r2SCAN+rVV10 predicts that monoclinic Y$_{2}$ScNi$_{2}$Bi$_{5}$ (C2/m, No. 12) has a magnetization M of 0.00 μ_B/atom.

r²SCAN predicts that monoclinic Lu$_{2}$Zn$_{2}$O$_{5}$ (P2$_{1}$/c, No. 14) has an enthalpy of formation of -2.81 eV/atom.